Simulation summary

r²SCAN+U run on SrCaCu(PO4)2 (P-1) finished: modulus of rigidity (G) = 37 GPa, Young's modulus of elasticity = 96 GPa